DFT results

At the r²SCAN level, hexagonal AlGd$_{3}$S$_{7}$V [P6$_{3}$] shows a zz component of the Gd electric-field-gradient tensor in its principal axis system of -12.1 ×10²¹ V/m², an asymmetry parameter of the electric field gradient at Gd of 0.28, a Gd NQCC (absolute value) of 373 MHz, a highest nuclear quadrupole resonance frequency of gadolinium of 189 MHz, a zz component of the Al electric-field-gradient tensor in its principal axis system of -0.19 ×10²¹ V/m² and an asymmetry parameter of the electric field gradient at Al of 0.08.